compound  symmetry  functional  mean density of states in a window of roughly ±0.4 eV centred on E_F [states/eV per atom]
BaPd4B  Pnma  DFT (LDA)  0.300